Computed values

Q: What does ωB97M-V//r2SCAN+rVV10 give for the reaction O-H* + HfCp2Cl2 → O-Hf(C5H5)Cl2* + CpH (HfCp2Cl2 = dichlorobis(cyclopentadienyl)hafnium) on amorphous SiO2 surface bearing 4.1 OH groups per nm² (1.45 nm² cell) (remark: not checked against measurements; includes a surface proton's move; one patch of a glass that a learned potential made; the slab has a lower form)?
A: The ΔE_rxn (separated reactants → adsorbed products) is -1.18 eV, the reaction energy to the fully separated products, referenced to the separated reactants is -0.78 eV and the by-product desorption energy is 0.40 eV.

Q: What does r2SCAN+rVV10//rev-vdW-DF2 give for BF3* dissociation to BF2* + F* at the (111) surface of molybdenum (remark: not checked against measurements)?
A: The energy change of the surface reaction, each species adsorbed on its own is 0.24 eV.